{"compound": "Ca2Rh12Si7", "space_group": "P-3", "method": "r2SCAN meta-GGA", "⟨V_Bader⟩(Ca) [Å3]": 12.3, "⟨V_Bader⟩(Rh) [Å3]": 17.5, "⟨V_Bader⟩(Si) [Å3]": 11.0}
{"compound": "Sn3Te2S", "space_group": "Immm", "method": "r2SCAN+rVV10", "⟨V_Bader⟩(Sn) [Å3]": 24.6, "⟨V_Bader⟩(Te) [Å3]": 36.5, "⟨V_Bader⟩(S) [Å3]": 28.0}
{"compound": "Zr4Co3In16", "space_group": "P4/mmm", "method": "r2SCAN meta-GGA", "⟨V_Bader⟩(Zr) [Å3]": 18.0, "⟨V_Bader⟩(Co) [Å3]": 14.9, "⟨V_Bader⟩(In) [Å3]": 22.9}
{"compound": "Na2In2Se3S", "space_group": "C2", "method": "r2SCAN+rVV10", "⟨V_Bader⟩(Na) [Å3]": 10.7, "⟨V_Bader⟩(In) [Å3]": 20.4, "⟨V_Bader⟩(Se) [Å3]": 42.5, "⟨V_Bader⟩(S) [Å3]": 37.7}
{"compound": "BaCeCuTe3", "space_group": "Cmcm", "method": "r2SCAN+rVV10", "⟨V_Bader⟩(Ba) [Å3]": 28.6, "⟨V_Bader⟩(Ce) [Å3]": 22.0, "⟨V_Bader⟩(Cu) [Å3]": 16.9, "⟨V_Bader⟩(Te) [Å3]": 42.7}
{"compound": "Na3OCl", "space_group": "Pm-3m", "method": "r2SCAN meta-GGA", "⟨V_Bader⟩(Na) [Å3]": 9.6, "⟨V_Bader⟩(O) [Å3]": 21.5, "⟨V_Bader⟩(Cl) [Å3]": 38.8}
{"compound": "SrTcO4I", "space_group": "C2/m", "method": "r2SCAN+rVV10", "⟨V_Bader⟩(Sr) [Å3]": 19.3, "⟨V_Bader⟩(Tc) [Å3]": 11.1, "⟨V_Bader⟩(O) [Å3]": 18.8, "⟨V_Bader⟩(I) [Å3]": 55.2}
{"compound": "MgZr2Rh5B2", "space_group": "P4/mbm", "method": "r2SCAN meta-GGA", "⟨V_Bader⟩(Mg) [Å3]": 5.1, "⟨V_Bader⟩(Zr) [Å3]": 12.7, "⟨V_Bader⟩(Rh) [Å3]": 18.3, "⟨V_Bader⟩(B) [Å3]": 7.6}